BaCr2Sb2S (space group P4/mmm)
functional: DFT (PBEsol)
magnetic moment per atom: 1.15 Bohr magnetons per atom

WReS4 (space group P-6m2), at 4.5 GPa
functional: PW91
magnetic moment per atom: 0.00 Bohr magnetons per atom